Calculated properties

According to DFT-HSE06, HfSn3S8 in P2 has a ΔE_mix vs. Pbcn SnS2 and Pbcn HfS2 of 3.187 meV atom⁻¹.